Simulation summary

formula	case	method	remark	⁶⁹Ga quadrupolar coupling constant CQ [MHz]	asymmetry of the EFG tensor	net spin within the atom's Voronoi cell [electrons]	Ns↑ − Ns↓ in the atom's PAW sphere [electrons]	PAW-sphere p spin population of the atom [electrons]	d-orbital spin population in the atom's PAW sphere [electrons]
hexagonal gallium nitride	Vac_Ga-Mn_Ga pair, charge +1, spin 2, about C1 symmetry, nucleus: Ga with 4 N at 1.93 to 1.95 Å, 5.17 Å from the atom with the most spin	HSE06	a state with opposed spins is lower; the ground state is unsure	9.56	0.44	-0.004	-0.006	-0.010	0.009